At the optB88-vdW//r2SCAN+rVV10 level, the reaction Ru(tmm)(CO)3 → Ru(tmm)(CO)2* + CO (Ru(tmm)(CO)3 = tricarbonyl(trimethylenemethane)ruthenium) on bare amorphous HfO2 (1.19 nm² cell) (remark: not checked against measurements; one patch of a glass that a learned potential made) shows a reaction energy (from the separated reactants to the adsorbed products) of -0.51 eV, a reaction energy (from the separated reactants to the separated products) of -0.19 eV and a desorption energy of the gaseous product of 0.32 eV.